First-principles data

Within ωB97M-V//PBE0-D3(BJ), the gas-phase reaction Ir(hfac)(CO)2 + H2 → IrH(CO)2 + Hhfac (hfac: hexafluoroacetylacetonato) (remark: not checked against measurements) is found to have an enthalpy change of the reaction at 298 K of 186.7 kJ mol⁻¹, a ΔGr at 298 K and 1 bar of 159 kJ mol⁻¹, a ΔGr at 500 K and 1 bar of 139 kJ mol⁻¹ and a ΔGr at 700 K and 1 bar of 120 kJ mol⁻¹.

the gas-phase reaction Nb(NEtMe)5 → NbH(NEtMe)4 + MeN=CHMe was studied in r2SCAN-D4//PBE0-D3(BJ) (remark: not checked against measurements), where its enthalpy change of the reaction at 298 K equals 130.5 kJ mol⁻¹.